Relaxed structures from a DFT study of the reaction TiCpCl3* → Ti(cyclo[CCHCHCHCH])Cl3* + H* on Al-terminated γ-TiAl(110) precovered with 7.3 Cl per nm²

They can include metastable forms and reference structures, such as a clean host or a free molecule. Learned potentials proposed many of the starting structures, and made any amorphous part.

A slab (Al48Cl10Ti36), relaxed in rev-vdW-DF2 with the first 48 atoms held:
94
Lattice="12.1905 0 0 -4.0635 11.2331 0 0 0 27.5" pbc="T T F"
Al 0 1.404 6
Al 4.064 1.404 6
Al 8.127 1.404 6
Al 0 4.212 6
Al 4.064 4.212 6
Al 8.127 4.212 6
Al 0 7.021 6
Al 4.064 7.021 6
Al 8.127 7.021 6
Al 0 9.829 6
Al 4.064 9.829 6
Al 8.127 9.829 6
Ti 2.032 0 7.404
Ti 6.095 0 7.404
Ti 10.159 0 7.404
Ti 2.032 2.808 7.404
Ti 6.095 2.808 7.404
Ti 10.159 2.808 7.404
Ti -2.032 5.617 7.404
Ti 2.032 5.617 7.404
Ti 6.095 5.617 7.404
Ti -2.032 8.425 7.404
Ti 2.032 8.425 7.404
Ti 6.095 8.425 7.404
Al 0 1.404 8.808
Al 4.064 1.404 8.808
Al 8.127 1.404 8.808
Al 0 4.212 8.808
Al 4.064 4.212 8.808
Al 8.127 4.212 8.808
Al 0 7.021 8.808
Al 4.064 7.021 8.808
Al 8.127 7.021 8.808
Al 0 9.829 8.808
Al 4.064 9.829 8.808
Al 8.127 9.829 8.808
Ti 2.032 0 10.212
Ti 6.095 0 10.212
Ti 10.159 0 10.212
Ti 2.032 2.808 10.212
Ti 6.095 2.808 10.212
Ti 10.159 2.808 10.212
Ti -2.032 5.617 10.212
Ti 2.032 5.617 10.212
Ti 6.095 5.617 10.212
Ti -2.032 8.425 10.212
Ti 2.032 8.425 10.212
Ti 6.095 8.425 10.212
Al 8.117 1.397 11.544
Al 8.102 4.251 11.559
Al 4.075 6.996 11.599
Al 8.127 7.078 11.628
Al 4.06 9.803 11.568
Al 0.025 1.414 11.701
Al 4.07 1.382 11.683
Al 0.014 4.211 11.682
Al 4.082 4.197 11.66
Al -0.002 7.003 11.69
Al 0.002 9.797 11.694
Al 8.156 9.874 11.686
Ti 10.021 0.026 12.934
Ti 6.167 2.786 12.879
Ti 10.053 5.598 12.935
Ti 9.938 2.85 13.019
Ti 2.084 5.592 13.032
Ti 6.148 5.713 12.979
Ti 2.123 8.323 13.047
Ti -2.073 8.401 13.033
Ti 6.054 8.515 13.017
Ti 2.105 11.149 12.988
Ti 2.083 0.029 13.106
Ti 2.105 2.822 13.198
Al 8.056 1.404 14.29
Al 7.966 4.236 14.31
Al -0.349 1.526 14.39
Al -0.265 4.188 14.392
Al 4.269 7.028 14.438
Al 3.975 9.835 14.437
Al 4.803 4.204 14.547
Al 4.78 1.398 14.595
Al 7.55 7.056 14.729
Al 0.717 9.828 14.786
Cl -2.289 6.868 15.01
Cl -1.711 9.743 15.048
Cl 2.601 4.325 15.148
Cl 2.554 1.412 15.27
Al 6.556 9.694 15.419
Al 1.608 7.269 15.498
Cl 11.843 0.23 16.37
Cl 0.186 5.598 16.398
Cl 4.655 10.14 16.735
Cl 3.535 6.896 16.768
Cl 7.387 8.032 16.889
Cl 0.852 8.985 16.977
